Computed values

| Formula | System | Theory | Remark | Standard reduction potential vs SHE [V] |
|---|---|---|---|---|
| [Ni(HO2)(H2O2)(O2)(H2O)3](aq) + e⁻ ⇌ [Ni(HO2)3(H2O)3]⁻(aq) | ligand, in any protonation state: peroxide | r2SCAN-D4/SMD//B3LYP-D4 with 12 explicit outer waters | the method's mean absolute error on like measurements is 0.30 V; a ligand is largely a radical, so the oxidation state is only formal | 0.54 |